{"compound": "ordered Hf0.5Zr0.5O2", "space_group": "P2_1/c, No. 14", "method": "DFT-PBEsol", "energy relative to the P-4m2 structure [meV/atom]": 34.04}
{"compound": "wolframite-type O4ScTa", "method": "SevenNet-l3i5+D3(BJ) (machine-learned potential)", "energy relative to the P-4m2 structure [meV/atom]": -148.1}